Simulation summary

Task: estimate the PBEsol result for bcc W Σ3 (112)[1-10] symmetric tilt grain boundary containing Ta solute (one impurity atom per 0.74 nm²) (remark: the same calculation in r2SCAN missed its lab check).
Answer: segregation energy from a substitutional site in bulk W (negative if bound) (most stable site) 0.04 eV